First-principles data

Compound, Space group, Case, Functional, Drude plasma energy ħω_p [eV]
intermetallic CaYPd4Au2, I4/mmm, "wavelength: 633, thickness: 10", "PBEsol, from the optical spectrum", 4.31